Simulation summary

Within r²SCAN, regular Al-O bond near the a-Al₂O₃/a-InGaZn₄O₇ interface (0.9 Å into the amorphous Al2O3 from interface 1, total charge 0, reaction: Al-O + H2 → Al-H + H-O) (remark: one path at one site in one model; the reactants have a lower arrangement; not checked against measurements) is found to have an E_IS relative to neutral site + H₂(g) of 1.06 eV. Within PBE0-D3(BJ), the gas-phase reaction Sb(NHMe)3 → Sb(NHMe)2 + NHMe is found to have an initial-state Sb-N bond length for the ligand that is lost of 2.032 Å, a total Wiberg-Mayer bond order to the leaving ligand of 0.83, a relaxed force constant of the bond that breaks of 256 N/m, a q_Bader(leaving ligand) in the reactant of -0.52 e and an electronic dissociation energy to unrelaxed fragments of 280 kJ mol⁻¹. Within ωB97M-V//ωB97X-D3(BJ), dissociative electron capture by gaseous TeHF to give TeH⁻ and atomic fluorine (remark: not checked against measurements) is found to have a thermodynamic threshold energy at 0 K of 1.38 eV. Within r2SCAN+rVV10//rev-vdW-DF2, the decomposition of HCOOH* to HCOO* + H* over Mo(110) in the presence of coadsorbed cyclopentadienyl (Cp) at 2.3 nm⁻² (surface cell area 1.75 nm²) (remark: the same calculation in rev-vdW-DF2 missed its lab check on clean surfaces' barriers; any barrier to entering the layer is left out) is found to have a transition-state energy relative to the gas-phase reactant of -1.43 eV. An ordered monolayer of the thiol C8H18S (R-SH → RS* + H*, R = octyl, H* on a surface anion) on pristine anatase TiO₂(101) (surface density 5.17 molecules per nm², 2 in each cell) was studied in rev-vdW-DF2 (remark: this kind of calculation missed its lab check; such tilts were far too large; protons moved, so the layer isn't quite the equation's product), where its average inclination of the tails to the substrate normal equals 29.5 deg. the gas-phase dissociative ionization e⁻ + Al(CH2Ph)Cl2 → Al(CH2Ph)Cl⁺ (rearranged) + Cl + 2 e⁻ was studied in r2SCAN-D4//ωB97X-D3(BJ) (remark: not checked against measurements), where its thermodynamic threshold energy at 0 K equals 11.43 eV. Ge diffusing by the vacancy mechanism in TaC (Fm3̄m) (on the C sublattice, in a pair with one C vacancy) was studied in PBEsol on r2SCAN geometries (remark: the same calculation in r2SCAN missed its lab check), where its diffusion activation energy at constant vacancy concentration equals 3.66 eV. Within PBEsol ΔSCF on r2SCAN+rVV10 geometries, a C atom (bonded to H and 2 N) of intact adsorbed imidazole on adsorbate-free Cu(111) (surface coverage 1.14 nm⁻²) (remark: its lab check passed, but had no case like this) is found to have a C 1s binding energy (referenced to the Fermi level, calibrated to one measured line) of 286.42 eV. Within rev-vdW-DF2 with HSE06 band edges, Mg on In's site in ZnInGaO4 (R3m) (with the pure elements as reservoirs) (remark: not checked against measurements) is found to have a defect formation energy with E_F halfway between the VBM and CBM of -0.96 eV and a lowest-formation-energy charge state at midgap of -1 e. Within r2SCAN ΔSCF on r2SCAN+rVV10 geometries, a C atom (in a molecule with no bond to the surface; bonded to H and 2 N; C-N 1.32 to 1.36 Å) of intact adsorbed 1,2,4-triazole on α-cristobalite SiO2(101) with 4.9 single silanols per nm² (coverage 0.61 per nm²) (remark: its lab check passed, but had no case like this) is found to have a C 1s core ionization energy (relative to the vacuum level of the surface with no adsorbate, calibrated using one experimental peak) of 292.54 eV. Within r²SCAN, a pair made of a substitutional C atom and a substitutional Sb atom in diamond cubic Si (charge -1, Cs but nearly C3v symmetry, local vibrational mode: the highest of 2) is found to have a fractional contribution of the defect's carbon atom to the kinetic energy of the mode of 0.81, a kinetic energy fraction of the mode localized on the larger contributor of the 2 Si neighbors at 1.88 Å from the defect C of 0.09, a fraction of the mode's kinetic energy on a Si atom 1.88 Å from the defect's C atom (smaller fraction of 2 such atoms) of 0.09 and an angle between ⟨110⟩ and the displacement of the defect C atom of 0 deg. Within ωB97X-D3(BJ), the product complex of the gas-phase ligand exchange IrCl3 + AlH3 → IrHCl2 + AlH2Cl (triplet) is found to have an Ir–Cl distance (bond broken in the reaction) of 4.01 Å, an Ir–Cl Mayer BO (bond cleaved in the reaction) of 0.00, an Al–H distance (bond broken in the reaction) of 3.67 Å, an Al–H Mayer BO (bond cleaved in the reaction) of 0.00, an Ir–H separation for the bond created by the reaction of 1.57 Å and a Mayer bond index of the Ir-H bond that the reaction creates of 0.94. the gas-phase dissociation NEt → CH3CHN + H (parent molecule: ethylnitrene) was studied in ωB97M-V//ωB97X-D3(BJ) (remark: not checked against measurements), where its bond dissociation energy at 0 K equals 1.27 eV. the electron-induced loss of a singly charged iodine cation from gas-phase RuI(CO)₃ leaving neutral Ru(CO)₃ and 2 free electrons was studied in ωB97M-V//ωB97X-D3(BJ) (remark: not checked against measurements; includes a large, rough spin-orbit shift), where its thermodynamic threshold energy at 0 K equals 12.90 eV. Within TASK on r2SCAN geometries, 3C-SiC (F-43m) with Sb on 3.12% of the C sites (1.5×10²¹ cm⁻³) (periodic array of neutral dopants, at the undoped r2SCAN lattice, no spin-orbit coupling) (remark: not checked against measurements) is found to have a mean energy of the Sb p level in the valence band (above the valence band edge) of -0.36 eV, a bottom of the Sb p level in the valence band (above the valence band edge) of -0.82 eV, a top of the Sb p level in the valence band (above the valence band edge) of -0.03 eV, a filling of the Sb p level in the valence band of 100 % and a share on Sb of the Sb p level in the valence band of 30 %. Within rev-vdW-DF2, F_S in free-standing monolayer 1T-SnS₂ (remark: depends on the cell's size; a carrier spreads over the cell; not checked against measurements) is found to have a ΔH_f of the neutral defect from F₂ gas and α-S of -2.20 eV. interstitial O in amorphous In-Ga-Zn oxide (In:Ga:Zn = 1:4:1) (at a site where it rests at charge 0 as a peroxide ion, with O bonded to Ga at 1.92 Å, Ga at 1.95 Å, and O bonded to Ga at 2.03 Å, Zn at 2.06 Å) was studied in HSE06 (relaxed in HSE06) (remark: a learned potential made the glass; not checked against measurements, and a related check on crystals missed; one site in one model), where its effective electron correlation energy (U) equals -0.62 eV. the gas-phase reaction MoO2Cl2 + NH3 → MoO2Cl(NH2) + HCl was studied in ωB97M-V//PBE0-D3(BJ) (remark: not checked against measurements), where its enthalpy of reaction at 298 K equals 38.9 kJ mol⁻¹, its reaction Gibbs energy, Δ_rG, at T = 298 K and p = 1 bar equals 39 kJ mol⁻¹, its reaction Gibbs energy, Δ_rG, at T = 500 K and p = 1 bar equals 38 kJ mol⁻¹ and its reaction Gibbs energy, Δ_rG, at T = 700 K and p = 1 bar equals 37 kJ mol⁻¹. A pair made of an O-for-C substitution and a Si-site vacancy in 3C-SiC (3C polytype, charge -1, spin 1/2, about Cs symmetry, nucleus: Si with 4 C at 1.83 to 1.91 Å, 1.83 Å from the atom with the most spin, mean of 2 alike) was studied in DD-PBE0 on HSE06 geometries (remark: the isotropic part lacks core polarization), where its isotropic ²⁹Si hyperfine parameter A_iso equals 27.0 MHz and its anisotropic ²⁹Si hyperfine constant b (A∥ = a + 2b) equals 0.85 MHz. Within r²SCAN, a Si dangling bond (backed by two Si and one Ge, a model of the Pb1 centre) near the interface of SiO₂ layer on Si₀.₇₅Ge₀.₂₅(001) strained to match silicon in-plane (1.0 Å into the Si0.75Ge0.25 from interface 1, total charge 0, reaction: Si• + HF → Si-F + H) (remark: one path at one site in one model; an end point may not be fully relaxed; not checked against measurements) is found to have an energy of the reaction-path end point relative to the neutral dangling bond and HF at infinite separation of 0.41 eV and a reaction energy from isolated reactants to isolated products of 0.49 eV. Within RPBE, a pristine In–O bond near the a-SiO₂/a-InGaZnO₄ interface (structural model 2) (0.4 Å into the amorphous SiO2 from interface 1, total charge 0, reaction: In-O + H2O → In-OH + H-O) (remark: one path at one site in one model; the bonds that change differ from those named; an end point may not be fully relaxed; the start differs between HSE06 and r2SCAN; not checked against measurements) is found to have an E_IS relative to neutral site + H₂O(g) of 1.11 eV. (Sc, H) co-doped rutile TiO₂ (1 Ti-site Sc and 1 interstitial H in 8 f.u.) (minimum-energy configuration among those tried, relaxed to σ = 0, SG P1, ideal rutile axes a ≤ b, one domain, 0 K, constant strain) was studied in GGA-PBEsol (remark: the same calculation in r2SCAN+rVV10 missed its lab check; undoped rutile TiO2 comes out much too soft), where its lowest principal static dielectric constant equals 50.6, its middle eigenvalue of ε_static equals 99.7 and its static dielectric constant κ along the highest-permittivity principal axis equals 139. Bromine trapped by the silicon vacancy in TiSi₂ (Fddd) (5 Ti and 9 Si around Br, counting Si vacancy formation relative to pure Si, Br supplied by HBr with loss of H₂) was studied in r2SCAN+rVV10 on rescaled r2SCAN geometries (remark: not checked against measurements), where its energy of solution ΔE_sol (ZPE not included) equals 2.02 eV and its ΔE_sol (with r2SCAN ZPE correction) equals 2.02 eV. Within r2SCAN+rVV10, pseudomorphic Os on Zr(0001) (2 monolayers) (remark: the slab's magnetism may be an artefact) is found to have an electronic work function (EWF) of 4.74 eV, a shortest adlayer–Zr(substrate) interatomic distance, first adlayer of 2.81 Å, a magnitude of the Hirshfeld spin population N↑ − N↓ per atom in the top layer of 1.76 μB and a first moment of the top layer's d-projected DOS relative to E_F of -1.59 eV. dissociation of adsorbed AlBrI into AlBr* and I* on Al-terminated Al₃Ta(110) was studied in r2SCAN+rVV10//rev-vdW-DF2 (remark: this method puts whole depositions too far uphill; the surface itself rearranges), where its reaction energy with each species adsorbed separately equals 0.55 eV. CHOH* → HCO* + H* on Ni(111) was studied in harmonic transition-state theory on r2SCAN+rVV10//rev-vdW-DF2 (remark: the same calculation in rev-vdW-DF2 missed its lab check on barriers), where its log10(k_f/s⁻¹) at 200 °C equals 6.1, its log10(k_f/s⁻¹) at 300 °C equals 7.4, its log10(k_f/s⁻¹) at 400 °C equals 8.3 and its log10 of the reverse reaction rate per site in s⁻¹ at unit coverages and 300 °C equals 2.2. Within B2GP-PLYP-D3(BJ)//ωB97X-D3(BJ), gaseous Nb(NMe2)4 (name: tetrakis(dimethylamido)niobium) (remark: not checked against measurements) is found to have an ionisation energy (vertical) of 5.39 eV and an adiabatic ionisation potential (AIP) of 4.65 eV. A surface N atom (bonded to H and 2 Si; donating an H bond to O; 2.5 Å below the adsorbate-free surface's top heavy atom) beside reacted H2O (split into OH (on Si) and H (on N)) on amorphous Si3N4 with 4.3 F and 4.3 NH per nm² (surface coverage 0.86 nm⁻²) was studied in r2SCAN+rVV10 (remark: one small patch, and a learned potential made the glass; the surface is metastable, as it has a lower form; other products may be lower), where its N-H bond distance equals 1.01 Å, its minimum N–Si bond length equals 1.69 Å, its length of the longest nitrogen–silicon bond equals 1.71 Å and its hydrogen-bond distance from the donated H to the O acceptor equals 2.04 Å. Within LDA on r2SCAN+rVV10 geometries, Y substituting for Hf paired with an O vacancy at the 180° domain wall on (010) in polar orthorhombic (Pca2₁) Hf₀.₅Zr₀.₅O₂ (tetragonal pattern preserved, polar layers aligned, layered cation ordering along c, charge state +1, defect at (0, 0, 0) and (0.25, -0.25, 0.25) in the nonpolar parent cell, 3-fold coordinated O site, one defect per 53 Å² of wall area, wall motion with O remaining inside its cation tetrahedron) (remark: not checked against measurements; the wall slides freely from some places; a well on the path isn't counted; uncorrected for its images' field, which can attract the wall) is found to have an overall migration barrier of the domain wall past the defect in the easier direction of 0.638 eV and a highest overall energy barrier for domain-wall motion past the defect in the harder direction of 0.780 eV. The reaction [C2H5O]* + Mo(cht)(CO)3 → [C2H5O]Mo(cht)(CO)2* + CO (Mo(cht)(CO)3 = tricarbonyl(cycloheptatriene)molybdenum) at a full inhibitor layer of ethanol (bound by EtOH + OH* → C2H5O* + H2O; 5.4 per nm²), less one molecule per cell, on amorphous Al₂O₃ with 7.2 OH/nm² (1.11 nm² slab cell, gas phase at 10 Pa) was studied in transition-state theory on HSE06-D3(BJ)//r2SCAN+rVV10 (remark: not checked against measurements; a spectator ligand has slipped on or left its metal; from a constrained structure, not a true saddle; one patch of a glass that a learned potential made; the slab has a lower form; with estimated vibrations), where its base-10 logarithm of the per-site net rate in s⁻¹ at 150 °C, assuming no competing reactions equals -7.7, its base-10 logarithm of the per-site net rate in s⁻¹ at 250 °C, assuming no competing reactions equals -6.7 and its base-10 logarithm of the per-site net rate in s⁻¹ at 350 °C, assuming no competing reactions equals -5.9. Within r2SCAN+rVV10, the reaction [C2H5O]* + HfCl4 → Cl* + [C2H5O]HfCl3* at a full inhibitor layer of ethanol (bound by EtOH + OH* → C2H5O* + H2O; 4.5 per nm²) on hydroxylated m-ZrO₂(1̄11) with 4.5 bridging OH/nm² (1.33 nm² supercell) (remark: not checked against measurements; in the adsorbed product the ligand only bridges to the surface; other bonds change too) is found to have a reaction energy before product desorption, relative to the separated reactants of -2.58 eV. An ordered monolayer of the thiol C18H38S (R-SH → RS* + H*, R = octadecyl, H* on a surface anion) on pristine (101̄0) face of AlN (surface density 3.24 molecules per nm², 1 in each cell) was studied in rev-vdW-DF2 (remark: this kind of calculation missed its lab check), where its monolayer thickness d between the uppermost atoms of the uncoated substrate and of the molecules, neglecting H equals 16.0 Å.